DFT results

Within r²SCAN+rVV10, a surface Si atom (bonded to 3 Co and 3 Si, and to Cl and Ta of the adsorbate; level with the adsorbate-free surface's top heavy atom; one of 2 alike) beside intact adsorbed TaCl5 on adsorbate-free CoSi2(111) cut to expose an intact Si-Co-Si sandwich layer (at a coverage of 0.91/nm²) (remark: at best metastable, as a reacted form is lower) is found to have a min. Si-Co bond distance of 2.24 Å, a d_max(Si–Co) of 2.32 Å, a length of the shortest silicon–silicon bond of 2.56 Å, a max. Si-Si bond distance of 2.61 Å, a r(Si_surf–Cl_ads) of 2.20 Å and a r(Si_surf–Ta_ads) of 3.13 Å.